DFT results

GLLB-SC gives calcium carbodiimide (R-3m) a computed minimum vertical band gap of 7.365 eV.
PBE+U predicts that Na2MnGe2O6 (Fdd2) has a maximum spin magnetic moment on a single atom of 4.580 Bohr magnetons.